Calculated properties

| Formula | Space group | Method | Average electron effective mass [m0] |
|---|---|---|---|
| LiAg$_2$Sc$_3$O$_6$ | C2/m | r²SCAN | 0.71 |
| Sc$_2$ZnHfO$_6$ | R3 | HSE | 1.35 |
| Cd$_2$YBiO$_6$ | R3 | r2SCAN+rVV10 | 0.29 |
| Mg$_2$Si$_2$P$_3$Sb | C2 | MS1 | 0.33 |